First-principles data

GGA-PBEsol run on ordered In0.75Ga0.25P0.5Sb0.5 (Pm) finished: average of the 4 shortest interatomic distances from the P site = 2.565 Å